* AsSe2 (space group C2/m): r²SCAN+rVV10 shifted to the HSE06 gap c-axis refractive index at 589 nm 3.45, n(589 nm) for E ⊥ bc 4.97, n_b(589 nm) 5.35
* Cs3TmAc2Se6 (space group C2/m): r²SCAN+rVV10 shifted to the HSE06 gap refractive index along c* at a wavelength of 589 nm 2.26, n_b(589 nm) 2.35, refractive index n along [100] at λ = 589 nm 2.35
* Ca6P3N (space group R-3): r²SCAN+rVV10 shifted to the HSE06 gap n_⊥c (λ = 589 nm) 2.87, c-axis refractive index at 589 nm 2.85
* MnCaI4 (space group C2/m): r²SCAN+U+rVV10 shifted to the HSE06 gap n(589 nm) for E ⊥ bc 2.10, c-axis refractive index at 589 nm 2.14, n_b(589 nm) 2.14
* InPSeS3 (space group P1): r²SCAN+rVV10 shifted to the HSE06 gap RI at 589 nm (10° from the c axis) 2.50, index of refraction at 589 nm along a principal axis tilted 22° from b 2.57, n(589 nm) at 28° from the a axis 2.61
* NaAtBr2 (space group R-3m): r²SCAN shifted to the HSE06 gap with spin–orbit coupling n_⊥c (λ = 589 nm) 1.77, c-axis refractive index at 589 nm 2.63
* CsTlPuO4 (space group Imma): r²SCAN shifted to the HSE06 gap refractive index n along [100] at λ = 589 nm 2.94, n_b(589 nm) 1.96, c-axis refractive index at 589 nm 2.18
* CH6O8P2Pu (space group P2_1/c): r²SCAN+rVV10 shifted to the HSE06 gap n_b(589 nm) 1.78, n(589 nm) at 37° from the a axis 1.80, RI at 589 nm (51° from the c axis) 1.81
* Cd2BrCl3 (space group Pm): r²SCAN+rVV10 shifted to the HSE06 gap n(589 nm) for E ⊥ bc 1.90, c-axis refractive index at 589 nm 1.93, n_b(589 nm) 1.94
* C32H36FeN4 (space group P-1): r²SCAN+rVV10 shifted to the HSE06 gap index of refraction at 589 nm along a principal axis tilted 42° from b 1.62, RI at 589 nm (14° from the c axis) 2.81, n(589 nm) at 40° from the a axis 3.23
* CeSCl (space group P21/c): r²SCAN+rVV10 shifted to the HSE06 gap n(589 nm) for E ⊥ bc 2.00, c-axis refractive index at 589 nm 2.09, n_b(589 nm) 2.11
* AcLuS3 (space group Cmcm): r²SCAN shifted to the HSE06 gap refractive index n along [100] at λ = 589 nm 2.63, n_b(589 nm) 2.57, c-axis refractive index at 589 nm 2.57